Calculated properties

InGaZnO4 (amorphous, quench rate = 270 K/ps), O atom (bonded to 2 In and 1 Ga; 2.89 Å from the defect) at interstitial H (charge -1; as a hydroxyl; nearest metals Zn at 2.5 Å, Ga at 2.6 Å, Zn at 2.6 Å, Ga at 2.8 Å and In at 2.8 Å) by HSE06 on r²SCAN geometries (remark: such values missed their lab check; a learned potential made the glass; it may ionize in a larger cell; metals trap two of the electrons, and in HSE06 such forms are almost never as stable as charge +1) -> quadrupole coupling C_Q of ¹⁷O 4.01 MHz